When Nb1 W4 in C2/m is calculated with derived from Eliashberg theory (on r²SCAN's linear response, with PBEsol's spin-orbit correction), the thermodynamic critical field at 0 K is 0 mT.